Simulation summary

1. Ca3La2Ir3O14 (C2/m): DFT (r2SCAN) elastic constant (C44) 72.2 GPa, elastic constant (C55) 73.7 GPa, elastic constant (C66) 77.1 GPa, elastic constant (C15) -16.2 GPa, elastic constant (C25) 11.8 GPa, elastic constant (C35) -4.1 GPa
2. Ac3Be2CrO8 (P-3m1, trigonal): r2SCAN+U shifted to the HSE06 gap onset of direct absorption at 1 per μm 5.56 eV, calculated onset above band gap 0.35 eV, onset of direct absorption at 10 per μm 5.96 eV, direct absorption at 589 nm 0.00 per μm, efficiency of an ideal solar cell 0.5 μm thick by direct absorption 0.0 %
3. CaLaY2Sb4 (P2/m, monoclinic): r2SCAN+rVV10 mean interband ε2 from 800 to 2500 nm 15
4. Sr2ZnAl7 (P-4m2, tetragonal): DFT (r2SCAN) (remark: metallic, and in good metals electrons carry most of the heat) electronic thermal conductivity by Wiedemann Franz at 300 K 39 W/(m K), bulk over shear modulus 1.59, longitudinal sound speed 5.72 km/s, transverse sound speed 3.34 km/s, mean sound speed 3.71 km/s, Debye temperature 395 K, minimum lattice thermal conductivity 0.88 W/(m K)
5. β-PbO2: DFT (r2SCAN) resistivity times mean free path along worst axis 349 ×10⁻¹⁶ Ω m²
6. Zr3Rh2 (P4/mmm, tetragonal): DFT (r2SCAN) bulk modulus 147 GPa
7. K2CePaSe4 (P2/m, monoclinic): r2SCAN+rVV10 mean Bader charge (K) 0.79 e, mean Bader charge (Ce) 1.75 e, mean Bader charge (Pa) 1.95 e, mean Bader charge (Se) -1.32 e
8. CsRbNpF6 (P-31c, trigonal): DFT (r2SCAN) energy of formation -3.6 eV/atom
9. Tl2Cr2TiSe6 (C2/m, monoclinic): r2SCAN+rVV10 shifted to the HSE06 gap refractive index at 589 nm (at 29° from a) 3.52, refractive index at 589 nm (at 44° from c) 3.64, refractive index at 589 nm (along b) 3.90
10. C6H10N8O8Zn3 (P2_1/c, monoclinic): r2SCAN+rVV10 energy of formation -0.6 eV/atom
11. Ac3V2N6 (I4/mmm): DFT (r2SCAN) interband ε2 (0.5 eV) 1.3, interband ε2 (0.75 eV) 2.9, interband ε2 (1 eV) 2.4, interband ε2 (1.25 eV) 2.2, interband ε2 (1.5 eV) 4.0, interband ε2 (2 eV) 7.9
12. VCo2Pd (R-3m, rhombohedral): DFT (r2SCAN) electrons per atom (filled shells, V 3d) 3.9, band centre from the Fermi level (filled shells, V 3d) -2.51 eV, electrons per atom (filled shells, Co 3d) 7.8, band centre from the Fermi level (filled shells, Co 3d) -2.50 eV, electrons per atom (filled shells, Pd 4d) 9.2, band centre from the Fermi level (filled shells, Pd 4d) -4.10 eV